compound  symmetry  system  measured  method  remark  result
Co  -  slab cut parallel to the (0001) plane, thickness ≈ 10 Å, Cu substituted for the outermost Co  -  LDA  -  vacuum work function 5.18 eV
monoclinic InGaO3  Cm  -  -  PBEsol  -  formation energy -1.72 eV per atom
B2 AuMg(110) surface  Pm-3m  18.4 Å slab  -  LDA (VWN)  -  density of states N(E) averaged over approximately EF ± 0.2 eV 0.319 states/eV per atom
trigonal HfSeTe  P3m1  -  -  r2SCAN+rVV10  doubtful: it includes the strain energy of another functional's geometry  formation energy -1.25 eV per atom
PtNiCu6  P4/mmm  -  -  LDA  doubtful  density of states N(E) averaged over approximately EF ± 0.4 eV 0.508 states/eV per atom
PtPdSi  P-62m  (10-10) surface, 16.7 Å film  -  PBEsol  -  density of states N(E) averaged over approximately EF ± 0.2 eV 0.240 states/eV per atom
rhombohedral AlGaNP  R3m  Si_P center, 1 in every 7 substituted  -  PBEsol+D3(BJ)  doubtful: it includes the strain energy of another functional's geometry  substitutional energy 2.22 eV
monoclinic InAlB2Sb4(010) surface  Cm  10.1 Å slab  -  PBEsol  doubtful: the gap is so narrow that the bands may be crossed or inverted  calculated minimum direct band gap 0.350 eV
hexagonal Ta5NbN6  P-6  neutral V_Ta center (site 2 of 4), vs. pure elements, 36 atoms/cell  -  PET-MAD-S 1.6 (machine-learned potential)  -  formation energy E_f 3.50 eV
hexagonal ordered InSe0.5S0.5  P63mc  2D sheet, 2L  -  HSE06@PBE  doubtful  electron affinity χ 4.64 eV
MnBi2Se2Te2  -  Zr substituting for Bi in a sheet, 1 in 8  -  PBE  -  a-axis lattice constant 4.216 Å; thickness t measured between outermost atomic centres 10.61 Å; average distance from the impurity site to the 3 nearest atoms 2.646 Å; relative change in area per atom -0.796 %
Pt2Li3AgH4  C2  -  -  PBEsol  -  formation energy -0.35 eV per atom
ZnTiO3  C2/m  -  -  r2SCAN+D3(BJ)  -  hole conductivity effective mass (directional harmonic mean) 0.866 mₑ
tetragonal NbRu2Al  P4/mmm  -  -  LDA  -  density of states N(E) averaged over approximately EF ± 0.2 eV 0.317 states/eV per atom; Fermi velocity averaged over the Fermi surface 4.379 10⁵ m/s
corundum-type In2O3(0001) surface  -  7.4 Å slab  In2O3 (Ia-3): electron affinity 4.45 eV  PBE  -  electron affinity χ 5.01 eV
InGaSSe  R3m  -  -  r2SCAN+D4  -  me* 0.16 mₑ
TiO2(B)  C2/m  (001) surface, 12.7 Å film  TiO2 (rutile, P42/mnm): mean surface energy 2.2 J/m² (surface enthalpy)  PBE  -  specific surface energy 0.39 J m⁻²
AlB2-type YB2(11-20) surface  P6/mmm  11.5 Å slab  -  PBEsol  -  specific surface energy 2.26 J m⁻²
CoPd  -  slab cut parallel to the (11-20) plane, thickness ≈ 8 Å, Pt substituted for the outermost Pd  -  PBEsol  -  density of states N(E) averaged over approximately EF ± 0.2 eV 1.304 states/eV per atom; spin polarization near the Fermi level -82.28 %; maximum local spin moment 1.990 Bohr magnetons
trigonal Au2Cu  P-3m1  Zn_Au center, 1 in every 18 substituted  -  AM05  -  density of states N(E) averaged over approximately EF ± 0.4 eV 0.284 states/eV per atom
monoclinic ordered Ta0.75Nb0.25C(010) surface  C2/m  4.7 Å slab  -  r²SCAN  -  density of states N(E) averaged over approximately EF ± 0.2 eV 0.539 states/eV per atom
YPtCd  -  slab cut parallel to the (110) plane, thickness ≈ 8 Å  -  LDA  -  vacuum work function 4.09 eV
HfNi3  P63/mmc  Zr substituting for Hf, 1 in 6  -  PET-OMat-S (machine-learned potential)  -  substitutional energy 0.24 eV
GaAs(110) surface  -  6.0 Å slab  electron affinity 4.07 eV (single crystal, (110) face, photoelectric threshold minus gap)  PBE+D3(BJ)  -  electron affinity χ 4.69 eV